Within r²SCAN, NiAs-type iron mononitride is found to have a current spin polarization of 0.0 %, a lowest intraband plasma frequency over all polarization directions of 2.32 eV, a maximum directional plasma frequency ωp,max of 2.56 eV, a ρλ figure of merit of 25.0 10⁻¹⁶ Ω m², a minimum ρλ over the transport axes of 23.3 10⁻¹⁶ Ω m² and a resistivity–mean free path product along the least favorable axis of 25.9 10⁻¹⁶ Ω m².